Simulation summary

At the LDA level, MnAlB [C2/m] shows a computed energy gap between occupied and unoccupied states of 0.000 eV.

According to r²SCAN0, Ca_{K} in monoclinic AuNa₃K₂O₄ [C2/m] (1 out of 6) has a computed largest gap near EF of 2.679 eV, a total spin moment ms of the cell of 1 μB and a maximum local spin moment of 0.242 μB.

At the rev-vdW-DF2 level, rock-salt AgF [Fm3̄m] shows a density of states N(E) averaged over approximately EF ± 0.2 eV of 0.627 states/eV per atom and an avg. Fermi velocity vF of 1.791 10⁵ m/s.

According to HSE06, monoclinic Zn₇CdSeTe₇ [Pm] has a computed largest gap near EF of 1.717 eV and a computed energy gap between occupied and unoccupied states of 1.717 eV.